crystal & space group & system & method & remark & result \\
\hline
TiPtAu intermetallic & I4mm & neutral Ti-on-Au antisite defect (Ti$_\text{Au}$), 27-site supercell & HSE06 & - & average DOS within approximately ±0.4 eV of the Fermi level 0.477 states/eV per atom \\
Ga$_7$P$_3$Sb$_4$ & Cm & neutral P-on-Ga antisite defect (P$_\text{Ga}$) (site 4 of 7), 42-site supercell & HSE06 & - & theoretical energy gap between occupied and unoccupied states 0.000 eV \\
Sr$_2$NiSi$_3$ (strontium nickel silicide) & Pmm2 & neutral Si vacancy (V$_\text{Si}$) (next to 2 Ni and 1 Si), 24-atom supercell, referenced to the pure elements & HSE06 & doubtful: it includes the strain energy of another functional's geometry & formation energy 2.1 eV \\
SrAu$_2$Sn$_2$ intermetallic & P4/nmm & - & PBEsol & doubtful & average DOS within approximately ±0.2 eV of the Fermi level 0.431 states/eV per atom \\
Ti$_4$Nb$_4$Zn intermetallic & I4/mmm & neutral Nb-on-Ti antisite defect (Nb$_\text{Ti}$), 27-atom supercell, referenced to the pure elements & r2SCAN+D3(BJ) & - & formation energy 0.0 eV \\
Zr$_2$N$_2$Te & P6$_3$/mmc & - & LDA & - & average DOS within approximately ±0.2 eV of the Fermi level 0.126 states/eV per atom \\
FeNi2 & P-62m & - & PET-OMat-S (machine-learned potential) & - & incompressibility 189 GPa \\
SnHg$_3$S$_4$ (tin mercury sulfide) & P$\bar{4}$3m & - & PBEsol & doubtful: the gap is so narrow that the bands may be inverted & reciprocal of the direction-averaged inverse hole effective mass 0.893 m0 \\